According to r2SCAN+rVV10, Ga substituting for Al in NbCo3Al2 (space group P4/mmm) (1 in 8) has a density of states within about 0.4 eV of the Fermi level of 0.517 states/eV per atom. According to DFT-r2SCAN, a neutral O_i center in rhombohedral Sn3BiTe4 (space group R-3m, #166) (32-atom cell) has a density of states within about 0.4 eV of the Fermi level of 0.338 states/eV per atom. At the DFT-PBEsol level, orthorhombic Rh2Pt (space group Pnma, #62) shows a density of states within about 0.4 eV of the Fermi level of 1.522 states/eV per atom, a shear modulus (Hill average) of 146.8 GPa, a Young's modulus (Hill average) of 377.4 GPa, a Poisson's ratio (Hill average) of 0.286, a longitudinal speed of sound in a polycrystal of 5.558 km/s and a transverse speed of sound in a polycrystal of 3.043 km/s. According to DFT-HSE06, Ti2Sn (space group P63/mmc) has a density of states within about 0.4 eV of the Fermi level of 0.432 states/eV per atom. At the DFT-HSE06 level, a neutral Ni vacancy in Hf3Fe2Ni (space group P4/mmm) (24-atom cell) shows a density of states within about 0.4 eV of the Fermi level of 0.434 states/eV per atom. At the HISS level, a neutral V_Ru center (next to 2 Ir and 10 Ru) in hexagonal Ru5Ir (space group P-62m, #189) (36-atom cell) shows a density of states within about 0.4 eV of the Fermi level of 0.650 states/eV per atom. According to DFT-PBEsol, Ga substituting for Pd in B2 PdAl (space group Pm-3m) (6.25% Ga) has a density of states within about 0.4 eV of the Fermi level of 0.303 states/eV per atom. At the DFT-r2SCAN level, tetragonal CrCoPt2 (space group P4/mmm, #123) shows a density of states within about 0.4 eV of the Fermi level of 0.794 states/eV per atom, a spin polarisation near the Fermi level of 21.68 % and a largest spin moment on one atom of 3.129 μB. At the DFT-PBEsol level, a neutral V_In center (next to 3 As and 1 Sb) in rhombohedral In4NAs2Sb (space group R3m, #160) (32-atom cell) shows a density of states within about 0.4 eV of the Fermi level of 0.296 states/eV per atom. At the DFT-HSE06 level, cubic Co7Si (space group Fm-3m, #225) shows a density of states within about 0.4 eV of the Fermi level of 0.252 states/eV per atom, a spin polarisation near the Fermi level of 7.95 % and a largest spin moment on one atom of 1.731 μB. According to r2SCAN+SOC, a Zn_Mo center in AlB2-type MoB2 (1 in 8) has a density of states within about 0.4 eV of the Fermi level of 0.419 states/eV per atom. According to r2SCAN+rVV10, a neutral Ru_Al center (next to 8 Al, 4 Co, 1 Cu and 1 Ru) in tetragonal RuCo3CuAl3 (space group P4mm, #99) (32-atom cell) has a density of states within about 0.4 eV of the Fermi level of 0.559 states/eV per atom, a spin polarisation near the Fermi level of -44.37 %, a net spin moment of the cell of 19.86 μB and a largest spin moment on one atom of 1.982 μB.